DFT results

HSE06 run on MgCo₅Ga₄(110) surface [P4/mmm], film thickness 6.1 Å finished: net magnetic moment μ = 0.71 μ_B/atom